DFT results

compound & space group & system & functional & remark & result & measured \\
\hline
TiPtS$_4$ & P2/m & - & SevenNet-l3i5+D3(BJ) (machine-learned potential) & - & frequency of the lowest Γ-point optical mode (negative values denote imaginary frequencies) -75.71 cm^-1 & - \\
ordered GaP$_{0.25}$As$_{0.5}$Sb$_{0.25}$ & Pm & - & GFN1-xTB (tight binding) & - & frequency of the lowest Γ-point optical mode (negative values denote imaginary frequencies) 30.38 cm^-1 & - \\
ordered Cd$_{0.25}$Hg$_{0.25}$Zn$_{0.5}$S & P3m1 & at 4 GPa & PBE & - & frequency of the lowest Γ-point optical mode (negative values denote imaginary frequencies) 20.85 cm^-1 & - \\
GaBP$_2$ & P$\bar{4}$m2 & - & r2SCAN+D3(BJ) & - & frequency of the lowest Γ-point optical mode (negative values denote imaginary frequencies) 175.4 cm^-1 & - \\
NaCuH$_2$S$_2$ & Pccm & - & PET-OMat-S (machine-learned potential) & - & frequency of the lowest Γ-point optical mode (negative values denote imaginary frequencies) -70.49 cm^-1 & - \\
VRuSi & F-43m & - & SevenNet-l3i5 (machine-learned potential) & - & frequency of the lowest Γ-point optical mode (negative values denote imaginary frequencies) 278.2 cm^-1 & - \\
La$_3$Ga & Pm$\bar{3}$m & - & PBE & - & frequency of the lowest Γ-point optical mode (negative values denote imaginary frequencies) 19.44 cm^-1 & - \\
Mg$_2$TiSnO$_6$ & R3 & - & rigid-ion Morse (force field) & - & frequency of the lowest Γ-point optical mode (negative values denote imaginary frequencies) 190.3 cm^-1 & - \\
ordered Cd$_{0.5}$Zn$_{0.5}$S & P3m1 & - & BLYP & - & frequency of the lowest Γ-point optical mode (negative values denote imaginary frequencies) 50.19 cm^-1 & - \\
NbAsO$_5$ & Cc & - & SevenNet-l3i5 (machine-learned potential) & - & frequency of the lowest Γ-point optical mode (negative values denote imaginary frequencies) 117.8 cm^-1 & - \\
CsCl-type RuSi & - & +2.4% shear strain between [001] and [110] & r2SCAN & - & frequency of the lowest Γ-point optical mode (negative values denote imaginary frequencies) 205.2 cm^-1 & - \\
Y$_2$O$_3$ & R$\bar{3}$c & on the lattice of In2O3 & PBE & - & frequency of the lowest Γ-point optical mode (negative values denote imaginary frequencies) 160.3 cm^-1; average ε$_∞$ 4.196 & unstrained Y2O3 (Ia-3): electronic permittivity = 3.64 \\
ordered Sc$_{0.6}$In$_{0.4}$N & C2/m & - & PET-OMAD-S (machine-learned potential) & - & frequency of the lowest Γ-point optical mode (negative values denote imaginary frequencies) 130.4 cm^-1 & - \\
ZrPCl & P3m1 & - & PBE+D3(BJ) & - & frequency of the lowest Γ-point optical mode (negative values denote imaginary frequencies) 134.0 cm^-1; average ε$_∞$ 9.934; mean long-wavelength refractive index 3.152 & - \\
ordered AlTa$_{0.5}$Nb$_{0.5}$O$_4$ & P2 & - & MACE-MPA-0 (machine-learned potential) & - & frequency of the lowest Γ-point optical mode (negative values denote imaginary frequencies) 124.9 cm^-1 & - \\
ScAl$_3$C$_3$ & P6$_3$/mmc & +1% uniaxial strain along [0001], other dimensions held & CHGNet 0.3.0 (machine-learned potential) & - & frequency of the lowest Γ-point optical mode (negative values denote imaginary frequencies) -99.69 cm^-1 & - \\
C11b Cr$_2$Al & I4/mmm & +1% uniaxial strain along [110] & PBE & - & frequency of the lowest Γ-point optical mode (negative values denote imaginary frequencies) 209.3 cm^-1 & - \\
TiPdGe & P4/nmm & - & PET-OMAD-S (machine-learned potential) & - & frequency of the lowest Γ-point optical mode (negative values denote imaginary frequencies) 74.51 cm^-1 & - \\
2H-CuInO$_2$ & - & -0.8% biaxial strain in the (11-20) plane & PET-MAD-S 1.6+D3(BJ) (machine-learned potential) & - & frequency of the lowest Γ-point optical mode (negative values denote imaginary frequencies) 30.08 cm^-1 & - \\
Sc3GaGe & Pm-3m & - & PET-OMAD-S (machine-learned potential) & - & frequency of the lowest Γ-point optical mode (negative values denote imaginary frequencies) -34.87 cm^-1 & - \\
Ga2AlAs3 & Imm2 & +1.6% uniaxial strain along [010] & PBEsol & - & frequency of the lowest Γ-point optical mode (negative values denote imaginary frequencies) 75.10 cm^-1 & - \\
zinc-blende CdTe & F-43m & +1% biaxial strain in the (110) plane, other dimensions held & PET-OMAD-S (machine-learned potential) & - & frequency of the lowest Γ-point optical mode (negative values denote imaginary frequencies) 137.9 cm^-1 & - \\
ScP$_2$S$_4$Cl & P4/mmm & - & PET-MAD-S 1.6 (machine-learned potential) & - & frequency of the lowest Γ-point optical mode (negative values denote imaginary frequencies) -224.1 cm^-1 & - \\
ordered Ga$_{0.75}$Al$_{0.25}$As & Amm2 & +4.5% shear strain between [100] and [010] & GFN1-xTB (tight binding) & - & frequency of the lowest Γ-point optical mode (negative values denote imaginary frequencies) 41.46 cm^-1 & - \\
wurtzite ZnO & P63mc & +1.2% uniaxial strain along [0001] & CHGNet 0.3.0 (machine-learned potential) & - & frequency of the lowest Γ-point optical mode (negative values denote imaginary frequencies) 86.65 cm^-1 & - \\
HfTiO4 & I-4m2 & -0.8% biaxial strain in the (001) plane & PBEsol & doubtful & frequency of the lowest Γ-point optical mode (negative values denote imaginary frequencies) -84.01 cm^-1 & - \\
ordered Ta$_{0.5}$Nb$_{0.5}$N & Imm2 & - & PBE & - & frequency of the lowest Γ-point optical mode (negative values denote imaginary frequencies) 189.2 cm^-1 & - \\
L12 TiZn3 & Pm-3m & on the lattice of VZn3 & PBE & - & frequency of the lowest Γ-point optical mode (negative values denote imaginary frequencies) 156.7 cm^-1 & - \\
TiMoB$_4$ & Pmmm & - & MACE-MPA-0 (machine-learned potential) & - & frequency of the lowest Γ-point optical mode (negative values denote imaginary frequencies) 206.1 cm^-1 & - \\
Pb$_3$O$_2$Se & I4/mmm & - & MACE-MPA-0 (machine-learned potential) & - & frequency of the lowest Γ-point optical mode (negative values denote imaginary frequencies) -195.3 cm^-1 & - \\
Sc$_4$C$_3$ & R$\bar{3}$m & - & PET-MAD-S 1.6 (machine-learned potential) & - & frequency of the lowest Γ-point optical mode (negative values denote imaginary frequencies) 136.4 cm^-1 & - \\
AgCl & P6$_3$mc & - & PBE & - & frequency of the lowest Γ-point optical mode (negative values denote imaginary frequencies) 20.61 cm^-1 & - \\